With rev-vdW-DF2, we obtain for the loss of one Br atom from adsorbed Al(CH3)Br to the Mo(110) surface, leaving Al(CH3)* and Br* (remark: this method missed its lab check; a bond is so stretched that an adsorbate may be little more than its pieces) an Ea from the adsorbed reactant of 0.00 eV.

Calculations on the reaction Ru(tmm)(CO)3* → Ru(tmm)(CO)2* + CO* on Ru(0001) precovered with 5.0 O per nm² (1.59 nm² cell, tmm: trimethylenemethane) with RPBE//rev-vdW-DF2 yield an Ea from the adsorbed reactant of 0.02 eV and a transition-state energy relative to the gas-phase reactant of -0.03 eV.

Calculations on the reaction SiClF3* → SiF3* + Cl* on Mo/Si-terminated tetragonal MoSi2(110) with RPBE//rev-vdW-DF2 (remark: the reactant is unbound in this method, so this means little) yield an Ea from the adsorbed reactant of 0.54 eV.

With rev-vdW-DF2, we obtain for the loss of one O atom from adsorbed CF2O to the Ir(211) surface, leaving CF2* and O* (remark: this method missed its lab check) an Ea from the adsorbed reactant of 0.79 eV and a transition-state energy relative to the gas-phase reactant of -0.29 eV.

With RPBE//rev-vdW-DF2, we obtain for the reaction RhCp(CO)2* → RhCp(CO)* + CO* on Rh(111) (remark: it probably has a faster way to split) an Ea from the adsorbed reactant of 0.03 eV and a transition-state energy relative to the gas-phase reactant of -1.39 eV.